DFT results

According to vdW-DF2, H2O2 adsorbed on bare Cu(111) (coverage 1.14 per nm², intact) (remark: at best metastable, as a reacted form is lower in r2SCAN+rVV10) has a shortest bond from adsorbate O to surface Cu of 2.37 Å.